HISS gives a regular Si-N bond near the interface of Si3N4 on Si(001) (0.5 Å into the Si from interface 1, total charge 0, reaction: Si-N + H2O → Si-OH + H-N) (remark: one path at one site in one model; not checked against measurements) an energy of the transition state relative to the neutral site alone and H2O in the gas of 0.93 eV and an energy of the final state relative to the neutral site alone and H2O in the gas of 0.09 eV.
RPBE predicts that a regular As-As bond near the Al2O3/As-terminated In0.5Ga0.5As(001) interface (1.2 Å into the In0.5Ga0.5As from interface 2, the lower As-terminated (001) face of In0.5Ga0.5As against Al2O3, total charge 0, reaction: As-As + H2O → As-OH + H-As) (remark: one path at one site in one model; an end point may not be fully relaxed; a doubtful saddle; no saddle lies above both ends; more than one step, with one saddle converged; not checked against measurements) has an energy of the transition state relative to the neutral site alone and H2O in the gas of 1.14 eV.
r²SCAN+rVV10 gives an O vacancy near the interface of monoclinic HfO2(001) on amorphous SiO2 (2.2 Å into the amorphous SiO2 from interface 1, total charge 0, reaction: Si-Si + H2O → Si-OH + H-Si) (remark: one path at one site in one model; a route with other bond changes is lower; an end point may not be fully relaxed; may include a change elsewhere in the stack; not checked against measurements) an energy of the transition state relative to the neutral site alone and H2O in the gas of 1.06 eV.
r²SCAN gives regular network Hf-O bond near the interface of a-InGa3Zn2O8 with an a-HfO2 overlayer (3.0 Å into the amorphous HfO2 from interface 1, total charge 0, reaction: Hf-O + H2O → Hf-OH + H-O) (remark: one path at one site in one model; a route with other bond changes is lower; may include a change elsewhere in the stack; not checked against measurements) an energy of the transition state relative to the neutral site alone and H2O in the gas of 1.17 eV.
r²SCAN+rVV10 gives regular network Zn-O bond near the interface of a-InGaZn4O7 with an a-HfO2 overlayer (0.2 Å into the amorphous HfO2 from interface 1, total charge 0, reaction: among the atoms of Zn-O + H2O, a step that breaks O-Hf and O-H and forms Ga-O, Zn-O, Zn-O, O-Hf and O-H) (remark: one path at one site in one model; a more direct path may be much lower; not checked against measurements) an energy of the transition state relative to the neutral site alone and H2O in the gas of 0.16 eV.
HISS gives an O vacancy near the interface of Si4O5N2 on Si(001) (0.3 Å into the amorphous Si4O5N2 from interface 1, total charge 0, reaction: Si-Si + H2O → Si-OH + H-Si) (remark: one path at one site in one model; an end point may not be fully relaxed; more than one step, with one saddle converged; not checked against measurements) an energy of the transition state relative to the neutral site alone and H2O in the gas of 1.84 eV.
HSE gives a regular Hf-O bond near the interface of HfO2/nitrided SiO2 on Si(001) (1.1 Å into the amorphous SiO2 from interface 2, the first interface of SiO2 with HfO2, total charge 0, reaction: Hf-O + H2O → Hf-OH + H-O) (remark: one path at one site in one model; no saddle lies above both ends; not checked against measurements) an energy of the transition state relative to the neutral site alone and H2O in the gas of 2.02 eV.